First-principles data

MgZn3Se4 [P-43m], Pt replacing Mg (Pt(Mg)), alloy with ordered site occupancies / HSE06 / distance from the Pt atom to its nearest neighbour, Se (charge +1): 2.47 Å / displacement of the Pt atom from the lattice site (charge +1): 0.00 Å / distance from the Pt atom to its nearest neighbour, Se (charge 0): 2.47 Å / displacement of the Pt atom from the lattice site (charge 0): 0.28 Å / distance from the Pt atom to its nearest neighbour, Se (charge -1): 2.48 Å / displacement of the Pt atom from the lattice site (charge -1): 0.03 Å
alpha-arsenic(III) selenide, Pt replacing As (Pt(As)), 4e Wyckoff site, 3 Se neighbours, mean distance 2.42 Å / DD-RSH-CAM / distance from the Pt atom to its nearest neighbour, Se (charge +1): 2.43 Å / displacement of the Pt atom from the lattice site (charge +1): 0.58 Å / distance from the Pt atom to its nearest neighbour, Se (charge 0): 2.44 Å / displacement of the Pt atom from the lattice site (charge 0): 0.53 Å / distance from the Pt atom to its nearest neighbour, Se (charge -1): 2.43 Å / displacement of the Pt atom from the lattice site (charge -1): 0.54 Å